Calculated properties

- Ca2GeS3 in C2/c: rSCAN strong-absorption onset (α = 10 μm⁻¹) 2.719 eV, reflectivity R(λ = 589 nm) 24.55 %, optical constant n at 589 nm 2.964, optical constant k at λ = 589 nm 0.000, optical constant n at 193 nm 1.478, optical constant k at λ = 193 nm 1.732
- SrCa2TeN4 in Pmn21: HSE06 strong-absorption onset (α = 10 μm⁻¹) 4.298 eV, reflectivity R(λ = 589 nm) 13.08 %, optical constant k at λ = 589 nm 0.000, optical constant n at 193 nm 2.371, optical constant k at λ = 193 nm 1.192